First-principles data

Task: estimate the BEEF-vdW result for CoCu2Sb8 (P-1).
Answer: theoretical bandgap 0.00 eV

Task: estimate the rev-vdW-DF2 result for orthorhombic LiCaCl3 (Cmc21) (+3.38% shear strain between [001] and [010]).
Answer: theoretical bandgap 5.32 eV

Task: estimate the SCAN result for rhombohedral Al2B3P4As (R3m) (-3% biaxial strain in the (0001) plane) (remark: doubtful: the gap is so narrow that the bands may be crossed or inverted).
Answer: theoretical bandgap 0.04 eV

Task: estimate the revM06 result for tetragonal Li2MnCl4 (I-42m) (spins parallel).
Answer: theoretical bandgap 7.43 eV

Q: What does r²SCAN give for wurtzite zinc monoselenide (-1.5% uniaxial strain along [11-20])?
A: The theoretical bandgap is 1.87 eV.
Experiment gives unstrained ZnSe (wurtzite, P63mc) a band gap of 2.83 eV (300 K, direct).

Q: What does r²SCAN+D3(BJ) give for monoclinic Bi4SeSTe4 (Pm)?
A: The theoretical bandgap is 0.77 eV.

Task: estimate the LDA result for alpha′-Ag3In (Pm-3m) (+3.6% uniaxial strain along [111]).
Answer: theoretical bandgap 0.00 eV

Task: estimate the r²SCAN result for tetragonal Rh5Pd2Zn (I4/mmm) (on the lattice of Pt5Pd2Zn).
Answer: theoretical bandgap 0.00 eV

Q: What does HSE06 give for Ag2ZnSnSTe3 (Cm) (-2% biaxial strain in the (001) plane)?
A: The theoretical bandgap is 0.46 eV.

Task: estimate the HSE06 result for tetragonal Ba2Pt3AuSn4 (P-4m2).
Answer: theoretical bandgap 0.00 eV

Task: estimate the GW (G₀W₀@r²SCAN) result for rhombohedral Li7TaO6 (R3).
Answer: theoretical bandgap 7.00 eV

Task: estimate the HSE06 result for Magnéli phase Ti9O17 (+2% biaxial strain in the (010) plane).
Answer: theoretical bandgap 0.00 eV

Task: estimate the r²SCAN result for monoclinic Sc2In2P3F3 (C2) (-3% uniaxial strain along [010]).
Answer: theoretical bandgap 0.70 eV

Task: estimate the r²SCAN-L result for orthorhombic Ta2NbWSe8 (Pmm2).
Answer: theoretical bandgap 0.00 eV

Task: estimate the HSE06 result for rhombohedral GaAl2B2Sb5 (R3m) (R3m order with 20% unlike pairs).
Answer: theoretical bandgap 0.17 eV

Q: What does mBEEF give for Pd6Cu2B (Fm-3m)?
A: The theoretical bandgap is 0.00 eV.